Computed values

* AgZn2GaSe4 (Pm), Se vacancy, site 1a at 0.14 0 0.34: r2SCAN with HSE06 band edges (remark: further charges may be stable) transition level ε(2+/0) measured from the VBM 0.15 eV, transition level ε(2+/0) measured down from the CBM 0.41 eV
* alpha-bismuth(III) arsenate, Sn incorporated on the Bi sublattice: hybrid DFT (HSE06) transition level ε(+/-) measured from the VBM 2.49 eV, transition level ε(+/-) measured down from the CBM 2.33 eV
* CaAgSb (Pnma), Sn incorporated on the Sb sublattice: hybrid DFT (HSE06) transition level ε(0/-) measured from the VBM 0.00 eV, transition level ε(0/-) measured down from the CBM 0.42 eV
* spinel AgIn5S8, N incorporated on the S sublattice, site 16e at 0.38 0.38 0.38: hybrid DFT (HSE06) transition level ε(3+/2+) measured from the VBM 0.01 eV, transition level ε(3+/2+) measured down from the CBM 0.94 eV
* SnTe (tin monotelluride) (Pnma), I incorporated on the Te sublattice: r2SCAN+rVV10 with HSE06 band edges transition level ε(+/0) measured from the VBM 0.46 eV, transition level ε(+/0) measured down from the CBM 0.00 eV
* chalcopyrite MgSnP2, Mg-on-Sn antisite defect: r2SCAN with HSE06 band edges (remark: further charges may be stable) transition level ε(-/2-) measured from the VBM 0.73 eV, transition level ε(-/2-) measured down from the CBM 1.37 eV
* Rb4ThMo4O16 (C2/c), Mo-on-Th antisite defect: hybrid DFT (HSE06) transition level ε(2+/+) measured from the VBM 1.89 eV, transition level ε(2+/+) measured down from the CBM 3.26 eV, transition level ε(+/0) measured from the VBM 2.80 eV, transition level ε(+/0) measured down from the CBM 2.34 eV, transition level ε(0/-) measured from the VBM 3.90 eV, transition level ε(0/-) measured down from the CBM 1.24 eV
* 1T-titanium(IV) sulfide (P-3m1), P incorporated on the S sublattice: r2SCAN+rVV10 with HSE06 band edges (remark: further charges may be stable) transition level ε(+/-) measured from the VBM 0.03 eV, transition level ε(+/-) measured down from the CBM 0.59 eV
* α-trisilicon tetranitride, Nb incorporated on the Si sublattice, site 6c at 0.08 0.51 0: hybrid DFT (HSE06) transition level ε(+/0) measured from the VBM 2.76 eV, transition level ε(+/0) measured down from the CBM 3.37 eV, transition level ε(0/-) measured from the VBM 3.90 eV, transition level ε(0/-) measured down from the CBM 2.23 eV, transition level ε(-/3-) measured from the VBM 5.51 eV, transition level ε(-/3-) measured down from the CBM 0.63 eV
* Bi2O2Se (bismuth oxyselenide) (C2/c), Bi-on-Se antisite defect: hybrid DFT (HSE06) (remark: further charges may be stable) transition level ε(3+/+) measured from the VBM 1.22 eV, transition level ε(3+/+) measured down from the CBM 0.39 eV, transition level ε(+/-) measured from the VBM 1.27 eV, transition level ε(+/-) measured down from the CBM 0.34 eV
* Zn2TeSe (R3m), Li on Zn's site, site 3a at 0 0 0.49: hybrid DFT (HSE06) transition level ε(0/-) measured from the VBM 0.06 eV, transition level ε(0/-) measured down from the CBM 1.48 eV
* cassiterite (stannic oxide), Sb incorporated on the Sn sublattice adjacent to a Sn vacancy: PBE0 (remark: Sb_Sn–v_Sn can rearrange into a lower defect) transition level ε(2-/3-) measured from the VBM 2.63 eV